Simulation summary

When the reaction OH* + PhSH → SPh* + H2O (PhSH = benzenethiol) on amorphous HfO<sub>2</sub> surface with an OH density of 6.7 nm⁻² (1.19 nm² cell, gas at 10 Pa) is calculated with transition-state theory on optB88-vdW//r2SCAN+rVV10 (remark: r2SCAN+rVV10 missed its lab check on sticking probabilities; an approximate top, which may be no true saddle; one patch of a glass that a learned potential made; with estimated vibrations), the log10 of the rate constant of the reaction from the adsorbed state in s⁻¹ (250 °C) is 11.6.
We ran transition-state theory on optB88-vdW//r2SCAN+rVV10 on the reaction O-H* + WF6 → O-WF5* + HF at a full inhibitor layer of acetic acid (bound by AcOH + OH* → C2H3O2* + H2O; 3.4 per nm²) on amorphous SiO2 with 4.1 OH per nm² (1.45 nm² cell, gas at 10 Pa) (remark: not checked against measurements; one patch of a glass that a learned potential made; the slab has a lower form; with estimated vibrations) and found that its log10 of the rate constant of the reaction from the adsorbed state in s⁻¹ (400 °C) is -2.9.
When the reaction Hf(OtBu)4 → Hf(OtBu)3* + OtBu* (Hf(OtBu)4 = tetrakis(tert-butoxo)hafnium) at a full inhibitor layer of 3-hexyne (bound by hexyne → C6H9* + ½ H2; 3.2 per nm²), less one molecule per cell, on clean ruthenium (0001) surface (1.57 nm² cell, gas at 10 Pa) is calculated with transition-state theory on rev-vdW-DF2//r2SCAN+rVV10 (remark: not checked against measurements; from a constrained structure, not a true saddle; the inhibitors move aside, over an unknown barrier; with estimated vibrations), the log10 of the rate constant of the reaction from the adsorbed state in s⁻¹ (250 °C) is -20.1.
We ran transition-state theory on ωB97M-V//r2SCAN+rVV10 on the reaction O-H* + AlMe2(OiPr) → O-AlMe2* + iPrOH (AlMe2(OiPr) = isopropoxodimethylaluminium) at a full inhibitor layer of acetic acid (bound by AcOH + OH* → C2H3O2* + H2O; 5.4 per nm²), less one molecule per cell, on amorphous Al<sub>2</sub>O<sub>3</sub> surface with an OH density of 7.2 nm⁻² (1.11 nm² cell, gas at 10 Pa) (remark: not checked against measurements; one patch of a glass that a learned potential made; the reference layer relaxed to a lower form; the slab has a lower form; with estimated vibrations) and found that its log10 of the rate constant of the reaction from the adsorbed state in s⁻¹ (250 °C) is -3.2.
When the reaction GaMe3 → GaMe2* + Me* (GaMe3 = trimethylgallium) at a full inhibitor layer of (dimethylamino)trimethylsilane (bound by SiMe3(NMe2) → SiC5H14N* + ½ H2; 2.0 per nm²), less one molecule per cell, on clean molybdenum (110) surface (1.54 nm² cell, gas at 10 Pa) is calculated with transition-state theory on rev-vdW-DF2//r2SCAN+rVV10 (remark: not checked against measurements; from a constrained structure, not a true saddle; the true top may be higher; with estimated vibrations), the log10 of the rate constant of the reaction from the adsorbed state in s⁻¹ (250 °C) is 10.1.
When the reaction Zr(NMe2)4 → Zr(NMe2)3* + NMe2* (Zr(NMe2)4 = tetrakis(dimethylamido)zirconium) at a full inhibitor layer of acetic acid (bound by AcOH → C2H3O2* + ½ H2; 6.7 per nm²) on clean copper (111) surface (1.48 nm² cell, gas at 10 Pa) is calculated with transition-state theory on rev-vdW-DF2//r2SCAN+rVV10 (remark: not checked against measurements; an unconfirmed saddle; the inhibitors move aside, over an unknown barrier; with estimated vibrations), the log10 of the rate constant of the reaction from the adsorbed state in s⁻¹ (250 °C) is -5.3.
When the reaction Hhfac → hfac* + H* (by O-H scission, opening one of the surface's Si-N bonds; Hhfac = hexafluoroacetylacetone (enol)) on a-Si<sub>3</sub>N<sub>4</sub> surface bearing 4.3 NH<sub>2</sub> groups and 4.3 NH groups per nm² (1.16 nm² cell, gas at 10 Pa) is calculated with transition-state theory on HSE06-D3(BJ)//r2SCAN+rVV10 (remark: r2SCAN+rVV10 missed its lab check on sticking probabilities; its edge-sharing tetrahedra may be unusually reactive; one patch of a glass that a learned potential made; the slab has a lower form; with estimated vibrations), the log10 of the rate constant of the reaction from the adsorbed state in s⁻¹ (250 °C) is 10.6.
When the reaction RuCp2 → C10H9Ru* + H* (by C-H scission, on the surface's metal atoms; RuCp2 = bis(cyclopentadienyl)ruthenium) at a full inhibitor layer of butylphosphonic acid (bound by BuPO3H2 → PC4H10O3* + ½ H2; 5.6 per nm²), less one molecule per cell, on bare TiN(100) surface (1.78 nm² cell, gas at 10 Pa) is calculated with transition-state theory on rev-vdW-DF2//r2SCAN+rVV10 (remark: not checked against measurements; from a constrained structure, not a true saddle; with estimated vibrations), the log10 of the rate constant of the reaction from the adsorbed state in s⁻¹ (250 °C) is -40.7.
When the reaction [C6H6N]* + MoCl5 → Cl* + [C6H6N]MoCl4 at a full inhibitor layer of aniline (bound by aniline + OH* → C6H6N* + H2O; 2.7 per nm²) on amorphous MoO<sub>3</sub> with 4.1 OH/nm² (model of the native oxide on Mo) (1.46 nm² cell, gas at 10 Pa) is calculated with transition-state theory on rev-vdW-DF2//r2SCAN+rVV10 (remark: not checked against measurements; from a constrained structure, not a true saddle; one patch of a glass that a learned potential made; with estimated vibrations), the log10 of the rate constant of the reaction from the adsorbed state in s⁻¹ (400 °C) is 2.4.
We ran transition-state theory on optB88-vdW//r2SCAN+rVV10 on the reaction [CH2O]* + Mo(PhEt)2 → [CH2O]Mo(PhEt)* + PhEt (Mo(PhEt)2 = bis(ethylbenzene)molybdenum) at a full inhibitor layer of trimethoxy(propyl)silane (bound by Si(nPr)(OMe)3 → SiC5H13O2* + CH2O* + ½ H2; 2.0 per nm²) on clean tungsten (110) surface (1.48 nm² cell, gas at 10 Pa) (remark: not checked against measurements; from a constrained structure, not a true saddle; the true top may be higher; with estimated vibrations) and found that its log10 of the rate constant of the reaction from the adsorbed state in s⁻¹ (250 °C) is -7.2.
When the reaction O-H* + MoO2Cl2 → O-MoO2Cl* + HCl at a full inhibitor layer of (dimethylamino)trimethylsilane (bound by SiMe3(NMe2) + H* → SiC3H9* + C2H7N; 3.0 per nm²) on hydroxylated monoclinic ZrO<sub>2</sub> (-111) surface with a bridging OH density of 4.5 nm⁻² (1.33 nm² cell, gas at 10 Pa) is calculated with transition-state theory on optB88-vdW//r2SCAN+rVV10 (remark: not checked against measurements; from a constrained structure, not a true saddle; the top may be a constrained point on the way into the layer; with estimated vibrations), the log10 of the rate constant of the reaction from the adsorbed state in s⁻¹ (400 °C) is 2.5.
We ran transition-state theory on optB88-vdW//r2SCAN+rVV10 on the reaction Ru(tmm)(CO)3 → Ru(tmm)(CO)2* + CO* (Ru(tmm)(CO)3 = tricarbonyl(trimethylenemethane)ruthenium) at a full inhibitor layer of acetic acid (bound by AcOH → C2H3O2* + ½ H2; 6.8 per nm²), less one molecule per cell, on clean cobalt (0001) surface (1.47 nm² cell, gas at 10 Pa) (remark: not checked against measurements; from a constrained structure, not a true saddle; the inhibitors move aside, over an unknown barrier; the top may be a constrained point on the way into the layer; with estimated vibrations) and found that its log10 of the rate constant of the reaction from the adsorbed state in s⁻¹ (250 °C) is -10.5.